CaY2NiO5 (Pnma)
functional: r2SCAN+U
largest atomic moment: 1.63 μB
magnetisation: 0.00 T
lead of parallel spins over the best other order: -28.7 meV per magnetic atom

Cu2Ti2O5 (C2)
functional: r²SCAN
volume: 12.3 Å³/atom